Computed values

Mg$_3$Y$_2$Sr (space group P4/mmm, #123) was studied in DFT (r2SCAN), where its interband contribution to ε$_2$ at 0.5 eV equals 68, its interband contribution to ε$_2$ at 0.75 eV equals 32, its interband contribution to ε$_2$ at 1 eV equals 20, its interband contribution to ε$_2$ at 1.25 eV equals 19, its interband contribution to ε$_2$ at 1.5 eV equals 17 and its interband contribution to ε$_2$ at 2 eV equals 13.
Pt$_2$Sr$_3$Sb$_3$ (space group Cmcm, #63) was studied in r2SCAN+rVV10, where its interband contribution to ε$_2$ at 0.5 eV equals 20, its interband contribution to ε$_2$ at 0.75 eV equals 16, its interband contribution to ε$_2$ at 1 eV equals 13, its interband contribution to ε$_2$ at 1.25 eV equals 12, its interband contribution to ε$_2$ at 1.5 eV equals 11 and its interband contribution to ε$_2$ at 2 eV equals 13.
Within DFT (r2SCAN), YCuSb2 (space group P4/nmm) is found to have an interband contribution to ε$_2$ at 0.5 eV of 20, an interband contribution to ε$_2$ at 0.75 eV of 19, an interband contribution to ε$_2$ at 1 eV of 17, an interband contribution to ε$_2$ at 1.25 eV of 16, an interband contribution to ε$_2$ at 1.5 eV of 16 and an interband contribution to ε$_2$ at 2 eV of 17.
Within DFT (r2SCAN), Hf4InAsN2 (space group P-6m2) is found to have an interband contribution to ε$_2$ at 3 eV of 15 and an interband contribution to ε$_2$ at 5 eV of 7.6.
Within r2SCAN+rVV10, Sb$_2$AsP (space group Pm, #6) is found to have an interband contribution to ε$_2$ at 0.5 eV of 56, an interband contribution to ε$_2$ at 0.75 eV of 50, an interband contribution to ε$_2$ at 1 eV of 47, an interband contribution to ε$_2$ at 1.25 eV of 48, an interband contribution to ε$_2$ at 1.5 eV of 46 and an interband contribution to ε$_2$ at 2 eV of 35.
Within DFT (r2SCAN), In$_3$PtSc$_3$Ge$_2$ (space group P$\bar{6}$2m, #189) is found to have an interband contribution to ε$_2$ at 0.5 eV of 19, an interband contribution to ε$_2$ at 0.75 eV of 14, an interband contribution to ε$_2$ at 1 eV of 16, an interband contribution to ε$_2$ at 1.25 eV of 20, an interband contribution to ε$_2$ at 1.5 eV of 23 and an interband contribution to ε$_2$ at 2 eV of 24.
Al$_8$Ca$_3$Ba (space group P3m1, #156) was studied in DFT (r2SCAN), where its interband contribution to ε$_2$ at 3 eV equals 14 and its interband contribution to ε$_2$ at 5 eV equals 4.7.
Ni$_4$ZrMg (space group F$\bar{4}$3m, #216) was studied in DFT (r2SCAN), where its interband contribution to ε$_2$ at 0.5 eV equals 142, its interband contribution to ε$_2$ at 0.75 eV equals 69, its interband contribution to ε$_2$ at 1 eV equals 38, its interband contribution to ε$_2$ at 1.25 eV equals 41, its interband contribution to ε$_2$ at 1.5 eV equals 37 and its interband contribution to ε$_2$ at 2 eV equals 16.
In$_8$Au$_2$Pd$_3$ (space group Cmmm, #65) was studied in DFT (r2SCAN), where its interband contribution to ε$_2$ at 0.5 eV equals 93, its interband contribution to ε$_2$ at 0.75 eV equals 62, its interband contribution to ε$_2$ at 1 eV equals 33, its interband contribution to ε$_2$ at 1.25 eV equals 21, its interband contribution to ε$_2$ at 1.5 eV equals 18 and its interband contribution to ε$_2$ at 2 eV equals 20.
Within DFT (r2SCAN), Ag$_5$RuLa$_6$ (space group Cmmm, #65) is found to have an interband contribution to ε$_2$ at 0.5 eV of 67, an interband contribution to ε$_2$ at 0.75 eV of 37, an interband contribution to ε$_2$ at 1 eV of 19, an interband contribution to ε$_2$ at 1.25 eV of 15, an interband contribution to ε$_2$ at 1.5 eV of 16 and an interband contribution to ε$_2$ at 2 eV of 17.
Within DFT (r2SCAN), Ni$_2$AgS$_4$ (space group Fd$\bar{3}$m, #227) is found to have an interband contribution to ε$_2$ at 3 eV of 9.6 and an interband contribution to ε$_2$ at 5 eV of 3.3.
Within DFT (r2SCAN), GaNi$_7$ (space group P$\bar{6}$m2, #187) is found to have an interband contribution to ε$_2$ at 3 eV of 11 and an interband contribution to ε$_2$ at 5 eV of 6.3.
Within DFT (r2SCAN), La2RuRhB2N2 (space group P-4m2) is found to have an interband contribution to ε$_2$ at 0.5 eV of 29, an interband contribution to ε$_2$ at 0.75 eV of 16, an interband contribution to ε$_2$ at 1 eV of 15, an interband contribution to ε$_2$ at 1.25 eV of 14, an interband contribution to ε$_2$ at 1.5 eV of 12 and an interband contribution to ε$_2$ at 2 eV of 13.
GaCu$_7$Ca$_2$ (space group P$\bar{4}$m2, #115) was studied in DFT (r2SCAN), where its interband contribution to ε$_2$ at 0.5 eV equals 110, its interband contribution to ε$_2$ at 0.75 eV equals 60, its interband contribution to ε$_2$ at 1 eV equals 42, its interband contribution to ε$_2$ at 1.25 eV equals 22, its interband contribution to ε$_2$ at 1.5 eV equals 16 and its interband contribution to ε$_2$ at 2 eV equals 8.0.
Within DFT (r2SCAN), W$_3$Nb$_2$Ta$_4$ (space group P$\bar{3}$m1, #164) is found to have an interband contribution to ε$_2$ at 0.5 eV of 77, an interband contribution to ε$_2$ at 0.75 eV of 23, an interband contribution to ε$_2$ at 1 eV of 14, an interband contribution to ε$_2$ at 1.25 eV of 13, an interband contribution to ε$_2$ at 1.5 eV of 13 and an interband contribution to ε$_2$ at 2 eV of 19.
Within DFT (r2SCAN), CuSc$_2$B$_6$ (space group Pbam, #55) is found to have an interband contribution to ε$_2$ at 0.5 eV of 51, an interband contribution to ε$_2$ at 0.75 eV of 38, an interband contribution to ε$_2$ at 1 eV of 24, an interband contribution to ε$_2$ at 1.25 eV of 17, an interband contribution to ε$_2$ at 1.5 eV of 15 and an interband contribution to ε$_2$ at 2 eV of 13.
Pt2ZnAl (space group P4/mmm) was studied in DFT (r2SCAN), where its interband contribution to ε$_2$ at 3 eV equals 13 and its interband contribution to ε$_2$ at 5 eV equals 5.9.
Within DFT (r2SCAN), CrMoWNb (space group F$\bar{4}$3m, #216) is found to have an interband contribution to ε$_2$ at 3 eV of 25 and an interband contribution to ε$_2$ at 5 eV of 17.
Within DFT (r2SCAN), MnRuRhSn (space group F-43m) is found to have an interband contribution to ε$_2$ at 3 eV of 17 and an interband contribution to ε$_2$ at 5 eV of 8.7.
Nb2RhPt (space group I4/mmm) was studied in DFT (r2SCAN), where its interband contribution to ε$_2$ at 0.5 eV equals 22, its interband contribution to ε$_2$ at 0.75 eV equals 17, its interband contribution to ε$_2$ at 1 eV equals 20, its interband contribution to ε$_2$ at 1.25 eV equals 24, its interband contribution to ε$_2$ at 1.5 eV equals 32 and its interband contribution to ε$_2$ at 2 eV equals 35.
Cu$_2$SrOSe (space group Cmcm, #63) was studied in DFT (r2SCAN), where its interband contribution to ε$_2$ at 3 eV equals 5.2 and its interband contribution to ε$_2$ at 5 eV equals 5.7.
Ga$_2$Ag$_6$Ca (space group P4/mmm, #123) was studied in DFT (r2SCAN), where its interband contribution to ε$_2$ at 3 eV equals 4.4 and its interband contribution to ε$_2$ at 5 eV equals 4.6.
Within DFT (r2SCAN), V4Al5 (space group I4/mmm) is found to have an interband contribution to ε$_2$ at 0.5 eV of 23, an interband contribution to ε$_2$ at 0.75 eV of 31, an interband contribution to ε$_2$ at 1 eV of 26, an interband contribution to ε$_2$ at 1.25 eV of 24, an interband contribution to ε$_2$ at 1.5 eV of 27 and an interband contribution to ε$_2$ at 2 eV of 26.
GaMn$_2$Hf$_3$ (space group P4/mmm, #123) was studied in DFT (r2SCAN), where its interband contribution to ε$_2$ at 0.5 eV equals 28, its interband contribution to ε$_2$ at 0.75 eV equals 26, its interband contribution to ε$_2$ at 1 eV equals 14, its interband contribution to ε$_2$ at 1.25 eV equals 13, its interband contribution to ε$_2$ at 1.5 eV equals 17 and its interband contribution to ε$_2$ at 2 eV equals 26.
gallium bismide (GaBi) (space group C2/m, #12) was studied in r2SCAN+rVV10, where its interband contribution to ε$_2$ at 3 eV equals 11 and its interband contribution to ε$_2$ at 5 eV equals 2.9.
Within DFT (r2SCAN), AlAgPd$_2$ (space group P4/mmm, #123) is found to have an interband contribution to ε$_2$ at 3 eV of 7.5 and an interband contribution to ε$_2$ at 5 eV of 5.1.
GaIn$_6$ (space group C2/m, #12) was studied in DFT (r2SCAN), where its interband contribution to ε$_2$ at 0.5 eV equals 127, its interband contribution to ε$_2$ at 0.75 eV equals 47, its interband contribution to ε$_2$ at 1 eV equals 31, its interband contribution to ε$_2$ at 1.25 eV equals 27, its interband contribution to ε$_2$ at 1.5 eV equals 27 and its interband contribution to ε$_2$ at 2 eV equals 19.
Within DFT (r2SCAN), Zn$_2$Au$_4$Ag (space group I4/mmm, #139) is found to have an interband contribution to ε$_2$ at 3 eV of 7.4 and an interband contribution to ε$_2$ at 5 eV of 4.2.
Within DFT (r2SCAN), AgTh$_2$ (space group I4/mcm, #140) is found to have an interband contribution to ε$_2$ at 3 eV of 7.4 and an interband contribution to ε$_2$ at 5 eV of 5.5.
Within DFT (r2SCAN), Co3Pd (space group I4/mmm) is found to have an interband contribution to ε$_2$ at 0.5 eV of 69, an interband contribution to ε$_2$ at 0.75 eV of 42, an interband contribution to ε$_2$ at 1 eV of 38, an interband contribution to ε$_2$ at 1.25 eV of 29, an interband contribution to ε$_2$ at 1.5 eV of 23 and an interband contribution to ε$_2$ at 2 eV of 22.
Ca2MgPd3As4 (space group P-4m2) was studied in DFT (r2SCAN), where its interband contribution to ε$_2$ at 0.5 eV equals 53, its interband contribution to ε$_2$ at 0.75 eV equals 33, its interband contribution to ε$_2$ at 1 eV equals 24, its interband contribution to ε$_2$ at 1.25 eV equals 18, its interband contribution to ε$_2$ at 1.5 eV equals 14 and its interband contribution to ε$_2$ at 2 eV equals 5.8.
AuPd$_6$Ba$_2$Si (space group C2/m, #12) was studied in DFT (r2SCAN), where its interband contribution to ε$_2$ at 0.5 eV equals 20, its interband contribution to ε$_2$ at 0.75 eV equals 22, its interband contribution to ε$_2$ at 1 eV equals 17, its interband contribution to ε$_2$ at 1.25 eV equals 16, its interband contribution to ε$_2$ at 1.5 eV equals 20 and its interband contribution to ε$_2$ at 2 eV equals 19.